Calculated properties

With LAK on r2SCAN geometries, we obtain for an O atom (bonded to 4 Ga; 3.16 Å from the defect) at an O vacancy (charge 0; the missing O was bonded to 1 In and 2 Ga; nearest metals In at 1.6 Å, Ga at 1.7 Å, Ga at 2.4 Å, Ga at 3.2 Å and Ga at 3.7 Å) in amorphous ternary oxide containing indium and gallium in a mole ratio of 1 to 2 (remark: such values missed their lab check; a learned potential made the glass; the sign means little, as η is near 1) a NQCC C_Q for ¹⁷O of -2.54 MHz.